First-principles data

ZrNb4C2N3 (No. 160) by PET-MAD-S 1.6 (machine-learned potential) -> shear modulus (Hill average) 117.4 GPa, Young's modulus (Hill average) 306.5 GPa, elastic constant C11 415.4 GPa, elastic constant C12 180.7 GPa, elastic constant C13 202.7 GPa, elastic constant C33 366.1 GPa
wurtzite ZnS by PW91 -> computed smallest direct gap 2.075 eV; vs experimental value: band gap 3.91 eV (2H, 2 K, gap at Gamma)